At the r2SCAN meta-GGA level, Ti<sub>2</sub>Mo<sub>3</sub>Si<sub>4</sub> (Pnma) shows a resistivity times mean free path along worst axis of 32.6 ×10⁻¹⁶ Ω m².